crystal & symmetry & system & theory & remark & result \\
\hline
α-Al2O3 & R-3c & N on O's site next to Zn on Al's site, charge +1, spin 1/2, about C1 symmetry, nucleus: O with 3 Al at 1.83 to 1.94 Å and 1 Zn at 2.01 Å, 2.99 Å from the atom with the most spin & DFT-HSE06 & this charge is never the stable one & smallest-magnitude principal value of the ¹⁷O hyperfine tensor -3.84 MHz; intermediate-magnitude principal value of the ¹⁷O hyperfine tensor -3.92 MHz; largest-magnitude principal value of the ¹⁷O hyperfine tensor -17.9 MHz; core contribution to the ¹⁷O Fermi contact term 3.58 MHz \\
polar orthorhombic (Pca21) Hf0.25Zr0.75O2 with Mg on 6.25% of the cation sites and compensating vacancies on 3.12% of the O sites & - & stress-free, one quasi-random Zr23Hf7Mg2O62 cell, uniform polarization reversal through the tetragonal structure & r2SCAN+rVV10 & this method missed its lab check; real films switch at far lower fields & intrinsic coercive field for forward switching, from the steepest slope of the energy path 7.8 MV/cm; Ec,int from the path's maximum slope, backward direction 6.1 MV/cm \\
amorphous In-Zn oxide (In:Zn = 1:5) & - & In atom (bonded to 5 O at 2.09 to 2.27 Å), defect-free, quenched sample 3 & DFT-r2SCAN & such values missed their lab check, which had only other elements; a learned potential made the glass & ¹¹⁵In quadrupolar coupling constant C_Q -166 MHz; asymmetry parameter of the nuclear quadrupole interaction 0.66 \\
wurtzite ZnO & P63mc & Te on O's site, net spin 0 μB at charge +2 and 1 μB at charge +1 & DFT-HSE06 & a lower electronic state was found; such values missed their lab check & Franck–Condon relaxation energy in charge state +2 after a vertical transition from charge state +1 1.34 eV \\
amorphous In-Ga oxide (In:Ga = 1:2) & - & O atom (bonded to 3 Ga; 2.76 Å from the defect) at interstitial H (charge -1; as H on metal; nearest metals Ga at 1.8 Å, In at 2.0 Å, In at 2.1 Å, Ga at 3.0 Å and Ga at 3.6 Å) & HSE06 on r2SCAN geometries & such values missed their lab check; a learned potential made the glass; usually not the lowest form at this charge & ¹⁷O C_Q 6.05 MHz \\
amorphous Ga-Zn oxide (Ga:Zn = 2:1) & - & O atom (bonded to 2 Ga and 1 Zn; 3.85 Å from the defect) at interstitial H (charge +1; as a hydroxyl; nearest metals Ga at 2.3 Å, Zn at 2.4 Å, Ga at 2.5 Å, Ga at 2.5 Å and Zn at 2.6 Å) & DFT-r2SCAN & such values missed their lab check; a learned potential made the glass & ¹⁷O C_Q 5.88 MHz; asymmetry parameter of the nuclear quadrupole interaction 0.39 \\
reaction HCOOH* → HCO* + OH* on Rh(211) precovered with 1.7 (Cp) per nm² & - & surface cell area 1.78 nm² & RPBE//rev-vdW-DF2 & the search may have missed a lower arrangement of the layer; any barrier to entering the layer is left out & TS energy vs. gas-phase reactant 0.55 eV \\
Ge dangling bond (backed by three O) with added Cl near the interface of nitrided GeO2 on Ge(001) & - & 5.1 Å deep in a-GeO₂, measured from interface 1 & DFT-HSE06 & one site in one model & total spin moment in charge state 0 0.00 Bohr magnetons; d_min of the Cl atom (bond to Ge, q = 0) 2.120 Å; IAO charge of the Cl atom, charge state 0 -0.23 e \\
ZrO₂ (polar orthorhombic Pca2₁) doped with Lu on 6.25% of the cation sublattice and charge-balanced by vacancies on 1.56% of O sites & - & film orientation (111), biaxial strain +2%, one Zr₃₀Lu₂O₆₃ SQS, switching path: uniform, via Pbcm, oxygen through the cation planes & r2SCAN+rVV10 & - & average anion displacement during polarization switching, measured against the cations 0.773 Å; average effective charge carried by an anion during switching -2.01 e \\
BN & F4̄3m & Hᵢ, μ_tot(q = 0) = 1 μB, μ_tot(q = -1) = 0 μB, q = 0 in a metastable atomic configuration & DFT-HSE06 & such barriers missed their lab check, and real ones can be far lower & classical activation energy for electron capture at charge 0, from the CC diagram 0.67 eV; Marcus barrier height for electron trapping at the defect with charge 0 0.05 eV; Eb (Marcus), hole capture, q = -1 0.91 eV \\
NH-terminated TiN(111) with NH at every N site of the next layer & - & reaction N-H* + SiH2(NEt2)2 → N-SiH2(NEt2)* + HNEt2 (first ligand exchange), 0.93 nm² surface cell & transition-state theory on rev-vdW-DF2//r2SCAN+rVV10 & r2SCAN+rVV10 missed its lab check on barriers; a higher saddle may lie on the way; crowded by its periodic images; the products lie above the transition state & log10 of the rate coefficient in s⁻¹ for crossing the barrier out of the adsorbed state at 100 °C -0.2; log10 of the rate coefficient in s⁻¹ for crossing the barrier out of the adsorbed state at 200 °C 2.4; log10 of the rate coefficient in s⁻¹ for crossing the barrier out of the adsorbed state at 300 °C 4.0; log10 of the rate coefficient in s⁻¹ for crossing the barrier out of the adsorbed state at 400 °C 5.2 \\
monoclinic HfO₂ & P2₁/c & Hg_Hf, charge -3, spin 1/2, about C1 symmetry, nucleus: O with 3 Hf at 2.03 to 2.15 Å, 2.55 Å from the atom with the most spin & DFT-HSE06 & this charge is never the stable one & isotropic ¹⁷O hyperfine constant A_iso -68.1 MHz; A_dip(¹⁷O) (A∥ = A_iso + 2A_dip) -4.86 MHz; ¹⁷O quadrupole coupling constant -0.77 MHz; nuclear quadrupole coupling asymmetry η 0.72; atomic spin population (Voronoi partitioning) 0.057 electrons; s-orbital spin population in the atom's PAW sphere 0.007 electrons \\
4H-SiC & - & (Ti_Si–C_Si) defect complex, ground-state configuration in each charge state & DFT-r2SCAN & not checked against measurements & lowest eigenvalue of the elastic dipole tensor in charge state 0 (positive for lattice expansion) -10.7 eV; intermediate principal elastic dipole component, charge 0 (sign convention: positive = expansive) -7.1 eV; largest principal value of the elastic dipole tensor in charge state 0 (positive for lattice expansion) -2.1 eV \\
ferroelectric Pca2_1 Hf₀.₅Zr₀.₅O₂(001) film sandwiched between Nb(110) electrodes under short-circuit conditions & - & 8 cation planes thick, ordered alloy, bcc Nb strained to fit the film, abrupt single-domain model, polarization counted from cubic fluorite, polarized from bottom to top, with one O moved from the film's outermost layer into the electrode at the bottom interface, one per 79 Å², neutral cell, planes counted from the interface that the polarization points away from & r2SCAN+rVV10 & not checked against measurements & shift of the local bands in cation layer 1 caused by the defect, measured from the Fermi energy 0.12 eV; shift of the local bands in cation layer 2 caused by the defect, measured from the Fermi energy -0.02 eV; shift of the local bands in cation layer 3 caused by the defect, measured from the Fermi energy -0.05 eV; shift of the local bands in cation layer 4 caused by the defect, measured from the Fermi energy -0.04 eV; shift of the local bands in cation layer 5 caused by the defect, measured from the Fermi energy -0.03 eV; shift of the local bands in cation layer 6 caused by the defect, measured from the Fermi energy -0.02 eV \\
GaN (gallium nitride) & - & (V_Ga–Mn_Ga) defect complex, charge -3, spin 2, about Cs symmetry, nucleus: Ga with 4 N at 1.92 to 1.96 Å, 3.19 Å from the atom with the most spin, mean of 2 alike & DFT-HSE06 & may be spin-contaminated; the isotropic part lacks core polarization & smallest-magnitude principal value of the ⁶⁹Ga hyperfine tensor 7.77 MHz; ⁶⁹Ga principal hyperfine coupling constant (second largest in magnitude) 8.84 MHz; principal value of A(⁶⁹Ga) with the greatest magnitude 10.3 MHz \\
ligand substitution in aqueous medium according to [Pd(C₂H₄NO₂)(H₂O)₂]⁺ + C₂H₄NO₂⁻ → [Pd(C₂H₄NO₂)₂] + 2 H₂O & - & ligand, in any protonation state: glycinate & LC-ωPBE-D3(BJ)/SMD//B3LYP-D4 with no outer waters & the same calculation in ωB97M-V/SMD missed its lab check; the method's mean absolute error on like measurements is 10.4 log units; a structure keeps a stray imaginary mode & log10 of the stability constant at 25 °C 22.1 \\